We ran DFT (PBEsol) on a Cd atom occupying a Cu lattice site (next to 8 Au and 4 Zn) in ZnCu₃Au₄ (C2/m, #12) (1-in-12 replacement) and found that its unit-cell edge length a is 5.688 Å, its lattice constant b is 5.738 Å, its c-axis length is 7.750 Å, its average distance from the dopant site to its 12 nearest neighbors is 2.830 Å and its atomic volume change ΔΩ/Ω_0 is 1.734 %.
We ran DFT (PBEsol) on Li substituting for Pd (site 3 of 6) in CoPd (P3m1) (5.56% Li) and found that its unit-cell edge length a is 2.632 Å, its c-axis length is 25.26 Å, its average distance from the dopant site to its 12 nearest neighbors is 2.696 Å and its atomic volume change ΔΩ/Ω_0 is -0.682 %.
When a Sn atom occupying an Al lattice site in AlGa₅As₂Sb₄ (Pm, #6) (1-in-4 replacement) is calculated with DFT (r2SCAN), the unit-cell edge length a is 7.373 Å, the lattice constant b is 4.263 Å, the c-axis length is 10.39 Å, the average distance from the dopant site to its 4 nearest neighbors is 2.733 Å and the atomic volume change ΔΩ/Ω_0 is 1.567 %.
We ran DFT (r2SCAN) on a Ga atom occupying a Zn lattice site in Zn₂SrO₃ (Immm, #71) (1-in-18 replacement) and found that its unit-cell edge length a is 3.333 Å, its lattice constant b is 4.254 Å, its c-axis length is 10.48 Å, its average distance from the dopant site to its 5 nearest neighbors is 1.957 Å and its atomic volume change ΔΩ/Ω_0 is 0.681 %.
When a Na atom occupying a Ti lattice site (site 3 of 3) in Al₂Ti₅C₃ MAX phase (1-in-20 replacement) is calculated with DFT (r2SCAN), the unit-cell edge length a is 3.070 Å, the c-axis length is 49.06 Å, the average distance from the dopant site to its 3 nearest neighbors is 2.341 Å and the atomic volume change ΔΩ/Ω_0 is 1.562 %.
We ran DFT (r2SCAN) on a P atom occupying a Cu lattice site (site 2 of 2) in kesterite ZnCu₂GeTe₄ (1-in-8 replacement) and found that its unit-cell edge length a is 6.124 Å, its c-axis length is 11.93 Å and its atomic volume change ΔΩ/Ω_0 is 2.801 %.
We ran DFT (r2SCAN) on a Sb atom occupying a Ge lattice site in ZrGe (Pnma, #62) (1-in-16 replacement) and found that its unit-cell edge length a is 7.126 Å, its lattice constant b is 3.944 Å, its c-axis length is 5.433 Å, its average distance from the dopant site to its 9 nearest neighbors is 2.886 Å and its atomic volume change ΔΩ/Ω_0 is 1.499 %.
When WYO₄ (Cmmm, #65) is calculated with DFT (r2SCAN), the unit-cell edge length a is 6.800 Å, the lattice constant b is 6.941 Å, the c-axis length is 3.299 Å, the D_calc is 7.182 g/cc, the average nearest-neighbor distance is 1.998 Å and the minimum interatomic distance is 1.888 Å.
When a Si atom occupying a C lattice site in antiperovskite SnCo₃C (1-in-7 replacement) is calculated with DFT (PBEsol), the unit-cell edge length a is 3.847 Å, the average distance from the dopant site to its 6 nearest neighbors is 2.220 Å and the atomic volume change ΔΩ/Ω_0 is 4.219 %.
We ran DFT (r2SCAN) on YMg₆Ca (P4/mmm, #123) and found that its unit-cell edge length a is 6.686 Å and its c-axis length is 4.672 Å.
When a Te atom occupying a Se lattice site (site 3 of 3) in Mo₃NbS₂Se₆ (P6̄m2, #187) (1-in-18 replacement) is calculated with r²SCAN+D3(BJ), the unit-cell edge length a is 3.313 Å, the c-axis length is 25.77 Å, the average distance from the dopant site to its 3 nearest neighbors is 2.698 Å and the atomic volume change ΔΩ/Ω_0 is 1.113 %.
We ran DFT (r2SCAN) on Mo₃Nb (Immm, #71) and found that its unit-cell edge length a is 3.185 Å, its lattice constant b is 4.502 Å, its c-axis length is 18.02 Å, its D_calc is 9.787 g/cc, its average nearest-neighbor distance is 2.739 Å and its mean bond length at the Mo site for 8-fold coordination is 2.756 Å.
When InNi₂La (P6₃/mmc, #194) is calculated with DFT (r2SCAN), the unit-cell edge length a is 4.451 Å, the c-axis length is 9.356 Å, the D_calc is 7.679 g/cc, the average nearest-neighbor distance is 2.645 Å and the minimum interatomic distance is 2.605 Å.
We ran DFT (PBEsol) on Cr₄ZnCuS₈ (F222, #22) and found that its unit-cell edge length a is 9.777 Å, its lattice constant b is 9.777 Å and its c-axis length is 9.778 Å.
When a Se atom occupying an As lattice site (site 2 of 2) in ordered InP₀.₄As₀.₆ (F222, #22) (1-in-9 replacement) is calculated with DFT (r2SCAN), the unit-cell edge length a is 6.055 Å, the lattice constant b is 6.047 Å, the c-axis length is 30.32 Å, the average distance from the dopant site to its 4 nearest neighbors is 2.743 Å and the atomic volume change ΔΩ/Ω_0 is 1.435 %.
When Mn substituting for Mo (next to 8 Ta) in Ta5Mo4 (P-3m1) (1 in 16) is calculated with DFT (r2SCAN), the unit-cell edge length a is 4.547 Å, the c-axis length is 8.373 Å, the average distance from the dopant site to its 8 nearest neighbors is 2.731 Å and the atomic volume change ΔΩ/Ω_0 is -0.806 %.
We ran DFT (r2SCAN) on an In atom occupying a Cd lattice site (site 1 of 5) in ZnCd₅S₆ (Pm, #6) (1-in-20 replacement) and found that its unit-cell edge length a is 7.144 Å, its lattice constant b is 4.093 Å, its c-axis length is 10.05 Å and its atomic volume change ΔΩ/Ω_0 is 0.720 %.
When Na substituting for Ta in Ta3Sn (Pm-3n) (1 in 24) is calculated with DFT (r2SCAN), the unit-cell edge length a is 5.303 Å, the average distance from the dopant site to its 14 nearest neighbors is 3.138 Å and the atomic volume change ΔΩ/Ω_0 is 0.604 %.
We ran DFT (r2SCAN) on BiInRbH (R3m, #160) and found that its unit-cell edge length a is 4.713 Å and its c-axis length is 20.22 Å.
When Zn substituting for In in AuInSn (F-43m) (1 in 8) is calculated with DFT (r2SCAN), the unit-cell edge length a is 6.591 Å, the average distance from the dopant site to its 4 nearest neighbors is 2.774 Å and the atomic volume change ΔΩ/Ω_0 is -1.817 %.
We ran DFT (r2SCAN) on SnAg₂MgSe₄ (I4̄, #82) and found that its unit-cell edge length a is 6.109 Å and its c-axis length is 11.75 Å.
We ran DFT (r2SCAN) on Ga₂InP₃ (P2, #3) and found that its unit-cell edge length a is 5.597 Å, its lattice constant b is 5.616 Å and its c-axis length is 8.847 Å.
We ran DFT (r2SCAN) on TiHf₂SiO₈ (Cmm2, #35) and found that its unit-cell edge length a is 6.481 Å, its lattice constant b is 6.531 Å and its c-axis length is 6.058 Å.
We ran DFT (r2SCAN) on Al substituting for Ni (10-fold site) in PtPd3Ni4Si8 (Pm) (1 in 8) and found that its unit-cell edge length a is 5.394 Å, its lattice constant b is 6.866 Å, its c-axis length is 5.882 Å, its average distance from the dopant site to its 10 nearest neighbors is 2.600 Å and its atomic volume change ΔΩ/Ω_0 is 1.993 %.